Nb<sub>5</sub>Al [C2/m, no. 12]
functional: r2SCAN
DOS within ~0.4 eV of E<sub>F</sub>: 0.907 states/eV per atom

InSnSe3 [P-31m], sheet, 1 layer
functional: HSE06+D3
CBM depth below vacuum: 4.54 eV

SnGeS2Se2 [P3m1], neutral Se-on-S antisite (next to 3 Ge), 24-atom cell, from the pure elements
functional: HSE06+D3(BJ)
remark: doubtful: it includes the strain energy of another functional's geometry
E<sub>form</sub>: 0.05 eV

AgCd<sub>2</sub>InSe<sub>4</sub> [I-42m, no. 121], Au incorporated on the Ag sublattice, substitution level 1/4
functional: mBEEF
remark: doubtful: it includes the strain energy of another functional's geometry
substitution energy: 0.68 eV

In4GaAs4Sb [I-4m2], (100) surface, 4.3 Å film
functional: r2SCAN
average nearest-neighbor distance ⟨d<sub>NN</sub>⟩: 2.563 angstrom
slab thickness between the outermost nuclei: 3.599 angstrom
minimum distance between any two atoms: 2.391 angstrom

CdZn<sub>4</sub>SeTe<sub>4</sub> [Cm, no. 8], neutral Te vacancy (site 3 of 4), 30-atom supercell
functional: HSE06@PBE
calculated largest spacing between adjacent energy levels near the Fermi level: 1.089 eV
calculated HOMO-LUMO gap: 1.089 eV

ordered InAs<sub>0.5</sub>Sb<sub>0.5</sub> [Pmc2<sub>1</sub>, no. 26]
functional: r2SCAN
volume per atom: 31.8 Å³/atom

diamond (carbon), Sb on a lattice site, substitution level 1/32
functional: rev-vdW-DF2
remark: doubtful: it includes the strain energy of another functional's geometry
substitution energy: 15.36 eV

Ca<sub>2</sub>CoIn<sub>8</sub> [P4/mmm, no. 123], neutral Ca vacancy, 33-atom cell, chemical potentials of the pure elements
functional: r2SCAN
E<sub>form</sub>: 1.92 eV

Ba<sub>5</sub>Pt<sub>2</sub>In [Fmmm, no. 69], neutral Ba vacancy (14-fold site), 32-atom cell, chemical potentials of the pure elements
functional: HSE06
remark: doubtful: it includes the strain energy of another functional's geometry
E<sub>form</sub>: 0.25 eV

FeCo<sub>2</sub>Pt [I-4m2, no. 119]
functional: BEEF-vdW
magnetic moment: 1.62 μB per atom

IrAlO<sub>4</sub> [I4<sub>1</sub>md, no. 109]
functional: TM
DOS within ~0.4 eV of E<sub>F</sub>: 0.315 states/eV per atom